DFT results

PBE predicts that the (112̄0) facet of NaCuAs (space group P6₃/mmc) (film 4.1 angstroms in thickness) has a surface energy σ of 0.6 J/m^2. PET-OMAD-S (machine-learned potential) gives the (0001) facet of β-Ge₃N₄ (film 7.7 angstroms in thickness) a surface energy σ of 2.1 J/m^2. PET-MAD-S 1.6+D3(BJ) (machine-learned potential) gives the (010) facet of In₂Al₂N₃As (space group Cm) (film 3.5 angstroms in thickness) a surface energy σ of 0.7 J/m^2. PBEsol predicts that the (010) facet of In₂GaP₂As (space group Imm2) (film 12.3 angstroms in thickness) has a surface energy σ of 0.7 J/m^2. PW91 predicts that the (112̄0) facet of Pb₃Ge₂Si (space group P3m1) (film 6.8 angstroms in thickness) has a surface energy σ of 0.4 J/m^2. PBEsol gives the (101̄1) facet of AuAg₂ (space group P3̄m1) (film 7.2 angstroms in thickness) a surface energy σ of 1.2 J/m^2. PBEsol gives the (100) facet of MgZn₄S₅ (space group I4̄) (film 12.8 angstroms in thickness) a surface energy σ of 1.0 J/m^2. CHGNet 0.3.0 (machine-learned potential) predicts that the (001) facet of rock-salt ScN (space group Fm3̄m) (film 6.8 angstroms in thickness) has a surface energy σ of 0.7 J/m^2.